| compound | symmetry | theory | volume [Å³ per atom] |
|---|---|---|---|
| NbOF$_3$ (niobium oxide trifluoride) | Cmcm, #63 | r2SCAN+rVV10 | 13 |